r²SCAN gives AlB2-type MgB$_{2}$ (P6/mmm) a resistivity at 300 K of a square wire 8 nm wide in r2SCAN of 17.6 μΩ cm.